At the PBEsol level, tetragonal TiSiO₄ (space group #82) (remark: doubtful) shows a Ti-site bond length averaged over the 4 nearest neighbours of 1.797 Å.

According to PBEsol, TiC3O8 (space group C2) has a Ti-site bond length averaged over the 4 nearest neighbours of 1.870 Å.

According to PBEsol, monoclinic GeTi₃O₈ (space group #5) has a Ti-site bond length averaged over the 4 nearest neighbours of 1.800 Å.

At the PBEsol level, GeTiO4 (space group P-6m2) (on the lattice of GeSiO4) shows a Ti-site bond length averaged over the 4 nearest neighbours of 1.694 Å.

At the PBEsol level, monoclinic TiSnO₄ (space group #5) (remark: doubtful) shows a Ti-site bond length averaged over the 4 nearest neighbours of 1.804 Å.

At the PBE level, GeTi2O6 (space group C2) shows a Ti-site bond length averaged over the 4 nearest neighbours of 1.821 Å.

At the PBEsol level, monoclinic TiSi₃O₈ (space group #5) (lattice parameters set to GeSi₃O₈ values) (remark: doubtful) shows a Ti-site bond length averaged over the 4 nearest neighbours of 1.803 Å.

According to PBEsol, Y2HfTiO7 (space group Cm) has a Ti-site bond length averaged over the 4 nearest neighbours of 1.847 Å.

At the PBE level, monoclinic In₄TiAlAs₅P (space group #8) shows a Ti-site bond length averaged over the 4 nearest neighbours of 2.533 Å.

According to PBEsol, orthorhombic TiSi₂O₆ (space group #21) (remark: doubtful) has a Ti-site bond length averaged over the 4 nearest neighbours of 1.801 Å.

At the PBEsol level, HfTiS2Se2 (space group C2) shows a Ti-site bond length averaged over the 4 nearest neighbours of 2.321 Å.

According to PBEsol, monoclinic TiSiN₂O (space group #9) has a Ti-site bond length averaged over the 4 nearest neighbours of 1.884 Å.

According to PBE, monoclinic La₃TiO₆ (space group #6) has a Ti-site bond length averaged over the 4 nearest neighbours of 1.965 Å.